bare Ru(0001) surface, reaction [C5H14NSi]* + HfCp2Me2 → Me* + [C5H14NSi]Hf(C5H5)2Me* (HfCp2Me2 = bis(cyclopentadienyl)dimethylhafnium) at a full inhibitor layer of (dimethylamino)trimethylsilane (bound by SiMe3(NMe2) → SiC5H14N* + ½ H2; 1.9 per nm²), less one molecule per cell,, 1.57 nm² supercell, gas pressure 10 Pa / transition-state theory on r2SCAN+rVV10 (remark: not checked against measurements; from a constrained structure, not a true saddle; with estimated vibrations) / common logarithm of the net per-site reaction rate in s⁻¹ at 150 °C, competition from other reactions ignored: -20.1 / common logarithm of the net per-site reaction rate in s⁻¹ at 250 °C, competition from other reactions ignored: -13.7 / common logarithm of the net per-site reaction rate in s⁻¹ at 350 °C, competition from other reactions ignored: -11.0
amorphous SiO₂ with 4.1 OH/nm², reaction O-H* + HfCl4 → O-HfCl3* + HCl at a full inhibitor layer of benzoic acid (bound by PhCOOH + OH* → C7H5O2* + H2O; 3.4 per nm²), less one molecule per cell,, 1.45 nm² supercell, gas pressure 10 Pa / transition-state theory on optB88-vdW//r2SCAN+rVV10 (remark: not checked against measurements; one patch of a glass that a learned potential made; the slab has a lower form; with estimated vibrations) / common logarithm of the net per-site reaction rate in s⁻¹ at 150 °C, competition from other reactions ignored: 0.3 / common logarithm of the net per-site reaction rate in s⁻¹ at 250 °C, competition from other reactions ignored: 2.6 / common logarithm of the net per-site reaction rate in s⁻¹ at 350 °C, competition from other reactions ignored: 2.8
non-crystalline RuO₂ skin on Ru(0001) carrying 3.8 OH groups per nm² (native oxide of ruthenium, modelled), reaction O-H* + Hf(NMe2)4 → O-Hf(NMe2)3* + HNMe2 (Hf(NMe2)4 = tetrakis(dimethylamido)hafnium) at a full inhibitor layer of butanethiol (bound by BuSH + OH* → C4H9S* + H2O; 3.8 per nm²), less one molecule per cell,, 1.57 nm² supercell, gas pressure 10 Pa / transition-state theory on r2SCAN+rVV10 (remark: not checked against measurements; an unconfirmed saddle; its electronic state is in doubt; one patch of a glass that a learned potential made; the reference layer relaxed to a lower form; the separated products may be too high; with estimated vibrations) / common logarithm of the net per-site reaction rate in s⁻¹ at 150 °C, competition from other reactions ignored: -7.9 / common logarithm of the net per-site reaction rate in s⁻¹ at 250 °C, competition from other reactions ignored: -7.4 / common logarithm of the net per-site reaction rate in s⁻¹ at 350 °C, competition from other reactions ignored: -7.1
amorphous HfO2 with 6.7 OH per nm², reaction O-H* + Hf(MeCp)2Me(OMe) → O-Hf(MeCp)2(OMe)* + CH4 (Hf(MeCp)2Me(OMe) = methoxo(methyl)bis(methylcyclopentadienyl)hafnium) at a full inhibitor layer of ethanol (bound by EtOH + OH* → C2H5O* + H2O; 5.9 per nm²), less one molecule per cell,, 1.19 nm² cell, gas at 10 Pa / transition-state theory on ωB97M-V//r2SCAN+rVV10 (remark: not checked against measurements; a spectator ligand has slipped on or left its metal; one patch of a glass that a learned potential made; with estimated vibrations) / common logarithm of the net per-site reaction rate in s⁻¹ at 150 °C, competition from other reactions ignored: -22.9 / common logarithm of the net per-site reaction rate in s⁻¹ at 250 °C, competition from other reactions ignored: -19.5 / common logarithm of the net per-site reaction rate in s⁻¹ at 350 °C, competition from other reactions ignored: -17.1
H/Si(110) (1 H on each first-layer Si), reaction Mo(CO)6 → Mo(CO)5* + CO, 1.25 nm² supercell, gas pressure 10 Pa / transition-state theory on HSE06-D3(BJ)//r2SCAN+rVV10 (remark: r2SCAN+rVV10 missed its lab check on sticking probabilities) / common logarithm of the net per-site reaction rate in s⁻¹ at 150 °C, competition from other reactions ignored: -12.1 / common logarithm of the net per-site reaction rate in s⁻¹ at 250 °C, competition from other reactions ignored: -9.7 / common logarithm of the net per-site reaction rate in s⁻¹ at 350 °C, competition from other reactions ignored: -8.0 / common logarithm of the net per-site reaction rate in s⁻¹ at 450 °C, competition from other reactions ignored: -6.8
clean TiN(100) surface, reaction [C7H8N]* + MoO2Cl2 → Cl* + [C7H8N]MoO2Cl at a full inhibitor layer of p-toluidine (bound by toluidine → C7H8N* + ½ H2; 5.6 per nm²), 1.78 nm² supercell, gas pressure 10 Pa / transition-state theory on r2SCAN+rVV10 (remark: not checked against measurements; from a constrained structure, not a true saddle; other bonds change too; the final products' energy is unknown; the top may be a constrained point on the way into the layer; with estimated vibrations) / common logarithm of the net per-site reaction rate in s⁻¹ at 250 °C, competition from other reactions ignored: -47.0 / common logarithm of the net per-site reaction rate in s⁻¹ at 400 °C, competition from other reactions ignored: -37.0 / common logarithm of the net per-site reaction rate in s⁻¹ at 550 °C, competition from other reactions ignored: -30.6
bare Cu(111), reaction Ru(tmm)(CO)3 → Ru(tmm)(CO)2* + CO* (Ru(tmm)(CO)3 = tricarbonyl(trimethylenemethane)ruthenium) at a full inhibitor layer of 1-hexene (bound by BuCHCH2 → C6H11* + ½ H2; 2.7 per nm²), less one molecule per cell,, 1.48 nm² cell, gas at 10 Pa / transition-state theory on optB88-vdW//r2SCAN+rVV10 (remark: not checked against measurements; an unconfirmed saddle; the inhibitors move aside, over an unknown barrier; the product can fall back, so it assumes a further step that takes 1 s; with estimated vibrations) / common logarithm of the net per-site reaction rate in s⁻¹ at 150 °C, competition from other reactions ignored: 0.1 / common logarithm of the net per-site reaction rate in s⁻¹ at 250 °C, competition from other reactions ignored: -1.6 / common logarithm of the net per-site reaction rate in s⁻¹ at 350 °C, competition from other reactions ignored: -3.4
bare W(110), reaction C6H6N* + NH3 → aniline + NH2* at a full inhibitor layer of aniline (bound by aniline → C6H6N* + ½ H2; 2.7 per nm²), 1.48 nm² cell, gas at 10 Pa / transition-state theory on rev-vdW-DF2//r2SCAN+rVV10 (remark: r2SCAN+rVV10 missed its lab check on layers' densities and losses; includes a rearrangement of the surface; the loss may only thin the layer) / common logarithm of the net per-site reaction rate in s⁻¹ at 150 °C, competition from other reactions ignored: -10.1 / common logarithm of the net per-site reaction rate in s⁻¹ at 250 °C, competition from other reactions ignored: -6.8 / common logarithm of the net per-site reaction rate in s⁻¹ at 350 °C, competition from other reactions ignored: -4.5 / common logarithm of the net per-site reaction rate in s⁻¹ at 450 °C, competition from other reactions ignored: -3.0
amorphous Si3N4 with 4.3 NH2 and 4.3 NH per nm², carrying the product of N-H* + CoCp2 → N-Co(C5H5)* + CpH, reaction Co(C5H5)* + H2 → CoH(C5H5)* + H* (with that H on an atom that held the fragment), 1.16 nm² supercell, gas pressure 10 Pa / transition-state theory on rev-vdW-DF2//r2SCAN+rVV10 (remark: not checked against measurements; a bond of the adsorbed molecule is much longer than in the gas; includes a rearrangement of the surface; its edge-sharing tetrahedra may be unusually reactive; one patch of a glass that a learned potential made; the precursor's own reaction is doubtful; the product can fall back, so it assumes a further step that takes 1 s; the reference surface relaxed to a lower form; the slab has a lower form) / common logarithm of the net per-site reaction rate in s⁻¹ at 150 °C, competition from other reactions ignored: -6.6 / common logarithm of the net per-site reaction rate in s⁻¹ at 250 °C, competition from other reactions ignored: -7.3 / common logarithm of the net per-site reaction rate in s⁻¹ at 350 °C, competition from other reactions ignored: -7.9 / common logarithm of the net per-site reaction rate in s⁻¹ at 450 °C, competition from other reactions ignored: -8.3
bare Mo(110) surface, reaction MoO2Cl2 → MoO2Cl2* (between the inhibitors) at a full inhibitor layer of CF3C2H4SH (bound by CF3C2H4SH → C3H4SF3* + ½ H2; 5.9 per nm²), 1.54 nm² supercell, gas pressure 10 Pa / transition-state theory on rev-vdW-DF2//r2SCAN+rVV10 (remark: not checked against measurements; from a constrained structure, not a true saddle; its electronic state is in doubt; other bonds change too; the inhibitors move aside, over an unknown barrier; the top may be a constrained point on the way into the layer; with estimated vibrations) / common logarithm of the net per-site reaction rate in s⁻¹ at 250 °C, competition from other reactions ignored: -32.7 / common logarithm of the net per-site reaction rate in s⁻¹ at 400 °C, competition from other reactions ignored: -25.5 / common logarithm of the net per-site reaction rate in s⁻¹ at 550 °C, competition from other reactions ignored: -20.9
bare C54-phase TiSi₂(001), reaction [C4H7O]* + Hf(NMe2)4 → NMe2* + [C4H7O]Hf(NMe2)3* (Hf(NMe2)4 = tetrakis(dimethylamido)hafnium) at a full inhibitor layer of butanal (bound by butanal → C4H7O* + H*; 3.8 per nm²), 1.57 nm² supercell, gas pressure 10 Pa / transition-state theory on rev-vdW-DF2//r2SCAN+rVV10 (remark: not checked against measurements; from a constrained structure, not a true saddle; other bonds change too; the product can fall back, so it assumes a further step that takes 1 s; the slab has a lower form; with estimated vibrations) / common logarithm of the net per-site reaction rate in s⁻¹ at 150 °C, competition from other reactions ignored: -22.9 / common logarithm of the net per-site reaction rate in s⁻¹ at 250 °C, competition from other reactions ignored: -22.5 / common logarithm of the net per-site reaction rate in s⁻¹ at 350 °C, competition from other reactions ignored: -22.2
amorphous Si2N2O with 1.7 NH2, 3.4 OH and 3.4 NH per nm², reaction N-H* + Ru(dmbd)(CO)3 → N-Ru(CO)3(dmbd·H)* (Ru(dmbd)(CO)3 = tricarbonyl(2,3-dimethylbutadiene)ruthenium), 1.18 nm² cell, gas at 10 Pa / transition-state theory on r2SCAN+rVV10 (remark: this method missed its lab check on sticking probabilities; a lower path may exist; its edge-sharing tetrahedra may be unusually reactive; one patch of a glass that a learned potential made; the product can fall back, so it assumes a further step that takes 1 s; the slab has a lower form; with estimated vibrations) / common logarithm of the net per-site reaction rate in s⁻¹ at 150 °C, competition from other reactions ignored: -22.5 / common logarithm of the net per-site reaction rate in s⁻¹ at 250 °C, competition from other reactions ignored: -21.0 / common logarithm of the net per-site reaction rate in s⁻¹ at 350 °C, competition from other reactions ignored: -20.0 / common logarithm of the net per-site reaction rate in s⁻¹ at 450 °C, competition from other reactions ignored: -19.2